DFT results

| compound | case | method | result |
|---|---|---|---|
| intermediate of the gas-phase oxidative addition Ru(cod)(CO)2 + HCl → RuH(cod)Cl(CO)2 | singlet, with both the old and the new bonds; cod: 1,5-cyclooctadiene | ωB97X-D3(BJ) | scissile Cl–H bond distance 1.36 Å; bond order (Mayer) of the Cl–H bond broken on going from reactants to products 0.73; r(Ru–Cl) for the bond made in the reaction 2.73 Å; Mayer bond order (MBO) of the Ru–Cl bond created during the reaction 0.33; r(Ru–H) for the bond made in the reaction 1.97 Å; Mayer bond order (MBO) of the Ru–H bond created during the reaction 0.16 |
| intermediate of the gas-phase oxidative addition Rh(hfac)(CO) + HCl → RhH(hfac)Cl(CO) | singlet, with both the old and the new bonds; hfac: hexafluoroacetylacetonate | ωB97X-D3(BJ) | scissile Cl–H bond distance 1.40 Å; bond order (Mayer) of the Cl–H bond broken on going from reactants to products 0.70; r(Rh–Cl) for the bond made in the reaction 2.39 Å; Mayer bond order (MBO) of the Rh–Cl bond created during the reaction 0.57; r(Rh–H) for the bond made in the reaction 1.80 Å; Mayer bond order (MBO) of the Rh–H bond created during the reaction 0.31 |